First-principles data

Formula	Space group	Case	Functional	Remark	Ionization potential [eV]
Sn2PtS4Se2	-	sheet	GGA-PBEsol	doubtful	5.9
MgCdS2	Pna21	(010) surface, 4.1 Å film	HSE06 hybrid DFT	-	7.0
Ga2AsSb	Pmn21	(100) surface, 10.4 Å film	HSE06 hybrid DFT	-	5.1
ScOBr	-	ultrathin sheet	r2SCAN meta-GGA	-	7.6
monoclinic PbFrSb	No. 12	(110) facet, film thickness 8.6 Å	optB86b-vdW	-	3.6
orthorhombic HgNO₃I	No. 62	ultrathin sheet, 2 ML	HSE06+D3	-	7.7
MnZrS3	P21/m	(001) surface, 14.4 Å film	r2SCAN meta-GGA	-	5.6
orthorhombic ordered In₀.₂Ga₀.₈As₀.₂Sb₀.₈	No. 44	(100) facet, film thickness 4.3 Å	BEEF-vdW	-	5.1